NbMnP (space group Pnma) by DFT (r2SCAN) → average second-order on-site IFC of Nb atoms 187 N/m, average second-order on-site IFC of Mn atoms 191 N/m, average second-order on-site IFC of P atoms 222 N/m
Ba2CuGe2O7 (space group P-421m, no. 113) by DFT (r2SCAN) → average second-order on-site IFC of Ba atoms 92 N/m, average second-order on-site IFC of Cu atoms 156 N/m, average second-order on-site IFC of Ge atoms 581 N/m, average second-order on-site IFC of O atoms 222 N/m
zinc-blende aluminum phosphide by DFT (r2SCAN) → average second-order on-site IFC of Al atoms 180 N/m, average second-order on-site IFC of P atoms 199 N/m
NdMn2O5 (space group Pbam, no. 55) by r2SCAN+U → average second-order on-site IFC of Nd atoms 229 N/m, average second-order on-site IFC of Mn atoms 388 N/m, average second-order on-site IFC of O atoms 212 N/m
TbAsSe (space group Pnma) by DFT (r2SCAN) → average second-order on-site IFC of Tb atoms 124 N/m, average second-order on-site IFC of As atoms 99 N/m, average second-order on-site IFC of Se atoms 116 N/m
half-Heusler HoPdBi by DFT (r2SCAN) → average second-order on-site IFC of Ho atoms 113 N/m, average second-order on-site IFC of Pd atoms 93 N/m, average second-order on-site IFC of Bi atoms 124 N/m
Rb4In2S5 (space group P-1) by r2SCAN+rVV10 → average second-order on-site IFC of Rb atoms 29 N/m, average second-order on-site IFC of In atoms 172 N/m, average second-order on-site IFC of S atoms 96 N/m
Ge3Si2O(PO4)6 (space group P-31c, no. 163) by DFT (r2SCAN) → average second-order on-site IFC of Ge atoms 459 N/m, average second-order on-site IFC of Si atoms 785 N/m, average second-order on-site IFC of P atoms 1054 N/m, average second-order on-site IFC of O atoms 408 N/m
cotunnite-type SnCl2 (space group Pnma) by r2SCAN+rVV10 → average second-order on-site IFC of Sn atoms 61 N/m, average second-order on-site IFC of Cl atoms 49 N/m
SrCuSn2 (space group Cmcm, no. 63) by DFT (r2SCAN) → average second-order on-site IFC of Sr atoms 54 N/m, average second-order on-site IFC of Cu atoms 67 N/m, average second-order on-site IFC of Sn atoms 97 N/m
B2 ZrRu (space group Pm-3m) by DFT (r2SCAN) → average second-order on-site IFC of Zr atoms 188 N/m, average second-order on-site IFC of Ru atoms 169 N/m
BaCo4InO7 (space group P1, no. 1) by r2SCAN+U → average second-order on-site IFC of Ba atoms 68 N/m, average second-order on-site IFC of Co atoms 226 N/m, average second-order on-site IFC of In atoms 241 N/m, average second-order on-site IFC of O atoms 181 N/m
Gd3CCl3 (space group I4132, no. 214) by DFT (r2SCAN) → average second-order on-site IFC of Gd atoms 140 N/m, average second-order on-site IFC of C atoms 95 N/m, average second-order on-site IFC of Cl atoms 73 N/m
InF2 (space group C2/m, no. 12) by DFT (r2SCAN) → average second-order on-site IFC of In atoms 191 N/m, average second-order on-site IFC of F atoms 95 N/m
NdCrOSe2 (space group C2/m, no. 12) by DFT (r2SCAN) → average second-order on-site IFC of Nd atoms 153 N/m, average second-order on-site IFC of Cr atoms 182 N/m, average second-order on-site IFC of O atoms 160 N/m, average second-order on-site IFC of Se atoms 122 N/m
Mg14ZnFeO16 (space group Pmmm) by r2SCAN+U → average second-order on-site IFC of Mg atoms 186 N/m, average second-order on-site IFC of Zn atoms 163 N/m, average second-order on-site IFC of Fe atoms 196 N/m, average second-order on-site IFC of O atoms 191 N/m
CeHf7O16 (space group P1, no. 1) by DFT (r2SCAN) → average second-order on-site IFC of Ce atoms 335 N/m, average second-order on-site IFC of Hf atoms 345 N/m, average second-order on-site IFC of O atoms 215 N/m
Sr3CoN3 (space group P63/m, no. 176) by DFT (r2SCAN) → average second-order on-site IFC of Sr atoms 103 N/m, average second-order on-site IFC of Co atoms 319 N/m, average second-order on-site IFC of N atoms 145 N/m
ZnIn2SnAs4 (space group I-42m, no. 121) by r2SCAN+rVV10 → average second-order on-site IFC of Zn atoms 95 N/m, average second-order on-site IFC of In atoms 136 N/m, average second-order on-site IFC of Sn atoms 163 N/m, average second-order on-site IFC of As atoms 154 N/m
MnSeO4·H2O (space group C2/c, no. 15) by r2SCAN+U → average second-order on-site IFC of Mn atoms 142 N/m, average second-order on-site IFC of H atoms 249 N/m, average second-order on-site IFC of Se atoms 943 N/m, average second-order on-site IFC of O atoms 316 N/m
RbCr(SO4)2 (space group P-3, no. 147) by r2SCAN+U → average second-order on-site IFC of Rb atoms 32 N/m, average second-order on-site IFC of Cr atoms 368 N/m, average second-order on-site IFC of S atoms 1224 N/m, average second-order on-site IFC of O atoms 376 N/m
MgMn2SnO6 (space group R3, no. 146) by r2SCAN+U → average second-order on-site IFC of Mg atoms 139 N/m, average second-order on-site IFC of Mn atoms 295 N/m, average second-order on-site IFC of Sn atoms 422 N/m, average second-order on-site IFC of O atoms 199 N/m
Cs2PbCl6 (cesium hexachloroplumbate(IV)) (space group Fm-3m, no. 225) by r2SCAN+rVV10 → average second-order on-site IFC of Cs atoms 26 N/m, average second-order on-site IFC of Pb atoms 222 N/m, average second-order on-site IFC of Cl atoms 60 N/m
La3AgSiS7 (space group P63, no. 173) by DFT (r2SCAN) → average second-order on-site IFC of Ag atoms 101 N/m, average second-order on-site IFC of La atoms 107 N/m, average second-order on-site IFC of Si atoms 301 N/m, average second-order on-site IFC of S atoms 122 N/m